r2SCAN meta-GGA predicts that SrMgTiO4 (P21/m) has a ρ of 4.11 g/cc, a signed distance to the hull of all other phases (positive above) of 112 meV atom⁻¹ and an atomization energy per atom of 6.00 eV atom⁻¹. r2SCAN+rVV10 gives SrGeTe₃ (R3̄) a formation energy of -0.7 eV atom⁻¹.